LDA predicts that BaSrI2Cl2 in No. 160 has an electron effective mass of 0.32 m0. r2SCAN predicts that Cs2HgSiSe4 in No. 121 (remark: doubtful) has an electron effective mass of 0.40 m0. r2SCAN gives B2NP in I-42d (remark: doubtful) an electron effective mass of 0.37 m0. r2SCAN+rVV10 predicts that Sb2S2Te in No. 160 has an electron effective mass of 0.57 m0. PBEsol predicts that Mg2Cd2SeS3 in No. 1 has an electron effective mass of 0.17 m0. vdW-DF2 predicts that SrCdO2 in No. 166 has an electron effective mass of 0.25 m0. PBEsol predicts that Na4H2O2BrCl in No. 6 has an electron effective mass of 0.38 m0. LDA+U predicts that BaPbTi3O8 in No. 8 has an electron effective mass of 2.15 m0.